| crystal | system | theory | remark | result |
|---|---|---|---|---|
| CCHC(C)CHCHCC* dissociation into CCHCCHCHCC* and C* on Ru(0001) | - | rev-vdW-DF2 | - | d(C–C) at the saddle point for the bond being cleaved 2.12 Å; magnitude of the TS imaginary frequency with the slab atoms held fixed 222 cm⁻¹; q$_{ads}$(TS), net Bader charge -1.77 e; zero-point energy correction to the forward activation energy -0.07 eV |
| CHCHCC* fragmentation step giving C$_{2}$H$_{2}$* + C2* on an IrAl(110) slab with an Al/Ir mixed termination | - | rev-vdW-DF2 | - | d(C–C) at the saddle point for the bond being cleaved 1.97 Å; magnitude of the TS imaginary frequency with the slab atoms held fixed 413 cm⁻¹; q$_{ads}$(TS), net Bader charge -1.60 e; zero-point energy correction to the forward activation energy -0.07 eV |
| CHCHCHC* fragmentation step giving CHCHC* + CH* on an Al$_{3}$Sc(111) slab with an Al/Sc mixed termination | - | rev-vdW-DF2 | a much lower path may exist | d(C–C) at the saddle point for the bond being cleaved 2.15 Å; magnitude of the TS imaginary frequency with the slab atoms held fixed 314 cm⁻¹; q$_{ads}$(TS), net Bader charge -3.73 e; zero-point energy correction to the forward activation energy -0.09 eV |
| C2* decomposition to 2 C* over TaSi$_{2}$(10-12) with Si termination | - | rev-vdW-DF2 | the saddle has no imaginary mode on a rigid slab | d(C–C) at the saddle point for the bond being cleaved 2.37 Å; q$_{ads}$(TS), net Bader charge -3.48 e; zero-point energy correction to the forward activation energy -0.04 eV |
| the reaction C2H2* → 2 CH* on Mo/Si-terminated tetragonal MoSi2(110) | - | rev-vdW-DF2 | - | d(C–C) at the saddle point for the bond being cleaved 2.02 Å; magnitude of the TS imaginary frequency with the slab atoms held fixed 454 cm⁻¹; q$_{ads}$(TS), net Bader charge -2.26 e; zero-point energy correction to the forward activation energy -0.10 eV |
| the reaction CHCHC* → CHC* + CH* on Rh(111) precovered with 4.0 I per nm² | 1.01 nm² cell | rev-vdW-DF2 | - | d(C–C) at the saddle point for the bond being cleaved 2.04 Å; magnitude of the TS imaginary frequency with the slab atoms held fixed 430 cm⁻¹; q$_{ads}$(TS), net Bader charge -0.59 e; zero-point energy correction to the forward activation energy -0.11 eV |
| the reaction CHCHCCCHC* → CHCHC* + CCHC* on Ir(211) | - | rev-vdW-DF2 | - | d(C–C) at the saddle point for the bond being cleaved 2.09 Å; magnitude of the TS imaginary frequency with the slab atoms held fixed 359 cm⁻¹; q$_{ads}$(TS), net Bader charge -0.97 e; zero-point energy correction to the forward activation energy -0.05 eV |
| elementary step CH$_{2}$CH* → CH$_{2}$* + CH* on the Mo/N termination of β-Mo$_{2}$N(001) | - | rev-vdW-DF2 | - | d(C–C) at the saddle point for the bond being cleaved 2.10 Å; magnitude of the TS imaginary frequency with the slab atoms held fixed 287 cm⁻¹; q$_{ads}$(TS), net Bader charge -1.13 e; zero-point energy correction to the forward activation energy -0.01 eV |
| dissociation of an adsorbed C6 chain into 2 adsorbed CCC fragments on the Al-terminated RuAl(100) surface | chain-C6: a chain of bare carbon atoms | rev-vdW-DF2 | - | d(C–C) at the saddle point for the bond being cleaved 2.27 Å; magnitude of the TS imaginary frequency with the slab atoms held fixed 258 cm⁻¹; q$_{ads}$(TS), net Bader charge -4.98 e; zero-point energy correction to the forward activation energy -0.07 eV |
| CCHCHC* dissociation to CHCHC* + C* over the Si-terminated C54-TiSi$_{2}$(111) slab | - | rev-vdW-DF2 | the surface itself rearranges; a much lower path may exist | d(C–C) at the saddle point for the bond being cleaved 1.94 Å; magnitude of the TS imaginary frequency with the slab atoms held fixed 263 cm⁻¹; q$_{ads}$(TS), net Bader charge -4.19 e; zero-point energy correction to the forward activation energy -0.10 eV |
| CHCC(ads) → CH(ads) + C2(ads) on CoSi$_{2}$(111) (Si termination, Si precoverage 16.1 nm⁻²) | surface cell area 1.12 nm² | rev-vdW-DF2 | the barrier may be too high, as the path starts above the reactants' lowest state; the surface itself rearranges | d(C–C) at the saddle point for the bond being cleaved 1.99 Å; magnitude of the TS imaginary frequency with the slab atoms held fixed 382 cm⁻¹; q$_{ads}$(TS), net Bader charge -4.03 e; zero-point energy correction to the forward activation energy -0.07 eV |
| reaction cyclo[CCCHCHCH]* → CCHCHCHC* on Al/Co-terminated CoAl(110) | - | rev-vdW-DF2 | - | d(C–C) at the saddle point for the bond being cleaved 2.10 Å; magnitude of the TS imaginary frequency with the slab atoms held fixed 283 cm⁻¹; q$_{ads}$(TS), net Bader charge -1.61 e; zero-point energy correction to the forward activation energy -0.05 eV |